First-principles data

## hydroxylated α-Al2O3(0001) with 15.3 × 10¹⁴ bridging OH cm⁻² and 1.5 × 10¹⁴ adsorbed HF cm⁻², cell area 1.37 nm²
r2SCAN+rVV10 results
remark: a rebuilt layer, which a real surface needn't reach
average Bader charge on added H atoms coordinated to 1 O: 0.58 e
⟨d(H–O)⟩ for added H bonded to 1 O: 0.959 Å

## monoclinic hafnium(IV) oxide in P2_1/c, Ag_i, net magnetization 0 μB (q = +3), 1 μB (q = +2)
HSE06 results
remark: from an extrapolated curve; such barriers missed their lab check, and real ones can be far lower
electron capture barrier E_b (classical, CCD, initial charge state q = +3): 2.21 eV

## aqueous equilibrium [Ru(H2O)6]³⁺ + C10H12N2O8⁴⁻ ⇌ [Ru(C10H12N2O8)(H2O)]⁻ + 5 H2O, ligand, in any protonation state: ethylenediaminetetraacetate
r2SCAN-D4/SMD//B3LYP-D4 with 12 explicit outer waters results
remark: the same calculation in ωB97M-V/SMD missed its lab check; the method's mean absolute error on like measurements is 1.9 log units; a structure keeps a stray imaginary mode
decadic logarithm of the complexation constant at 25 °C: 47.4

## gaseous CF3CH(CF2)OH
ωB97M-V//ωB97X-D3(BJ) results
remark: not checked against measurements
adiabatic ionisation potential (AIP): 8.23 eV

## GaAs in F-43m, N on As's site at the antiphase boundary on (110), after sliding sideways from the ideal structure, charge 0, relative to its site in the bulk
HSE06 on r2SCAN geometries (VASP) results
remark: not checked against measurements; the reference site may not be converged
site energy at 1.1 Å from the fault center with 1 As and 3 Ga neighbors: 0.363 eV
E_site at d = 3.0 Å from the fault center (next to 4 Ga): -0.194 eV

## In-Ga-O in the amorphous phase (In:Ga at. ratio 1:2), O atom (bonded to 1 In and 2 Ga; 3.76 Å from the defect) at interstitial H (charge +1; as a hydroxyl; nearest metals Ga at 2.3 Å, In at 2.5 Å, In at 2.5 Å, Ga at 2.7 Å and Ga at 2.9 Å)
HSE06 on r2SCAN geometries results
remark: such values missed their lab check; a learned potential made the glass
oxygen-17 quadrupolar coupling C_Q: 6.77 MHz

## a-SiO2, surface OH number density = 4.1 per nm², etch step (*O)3Si(OH) + HF(g) + HF(g) → (*O)2SiF(OH) + *OH + HF(g) (HF breaking the Si-O back bond, with a second HF as the proton's relay), 1.45 nm² cell, Si site starting with 1.60, 1.63, 1.64 and 1.64 Å bonds to O
r2SCAN+rVV10 results
remark: this method missed its lab check on barriers; one patch of a glass that a learned potential made; one site of one small amorphous model; the surface is metastable, as it has a lower form
E_a from the adsorbed state: 1.01 eV
TS energy relative to separated reactants: -0.06 eV
transition-state energy relative to the adsorbed products: 1.28 eV

## gaseous TaH2F3, name: trifluorodihydridotantalum
ωB97X-D3(BJ) results
ZPE correction: 0.589 eV
lowest harmonic frequency: 136 cm^-1
ω_max (harmonic): 1981 cm^-1

## a free-standing (101) film of 6 cation layers cut from rutile (P42/mnm) SnO2, with 1 × (O replaced by 2 F) on each face per 27 Å² cell
one-shot HSE06 on r2SCAN+rVV10 orbitals and geometries results
remark: not checked against measurements; a one-shot gap may be too wide; the k-mesh can miss a band edge
bulk-referenced electron affinity (average of the two surfaces): 7.12 eV

## gaseous TiH3, name: titanium trihydride
ωB97M-V without VV10//ωB97X-D3(BJ) results
remark: not checked against measurements
orientationally averaged static electronic polarizability: 7.16 Å³

## dissociative electron ionisation of an isolated GeFCl2 molecule into GeCl2⁺, atomic fluorine and 2 outgoing electrons
B2GP-PLYP-D3(BJ)//ωB97X-D3(BJ) results
remark: not checked against measurements
thermochemical threshold at 0 K: 13.24 eV

## Ga-Zn-O in the amorphous phase (Ga:Zn at. ratio 1:5), O atom (bonded to 1 Ga and 2 Zn; 3.81 Å from the defect) at interstitial H (charge +1; as a hydroxyl; nearest metals Zn at 2.4 Å, Zn at 2.4 Å, Zn at 2.6 Å, Zn at 2.8 Å and Zn at 2.8 Å)
HSE06 on r2SCAN geometries results
remark: such values missed their lab check; a learned potential made the glass; includes a lasting rearrangement of the glass
oxygen-17 quadrupolar coupling C_Q: 4.48 MHz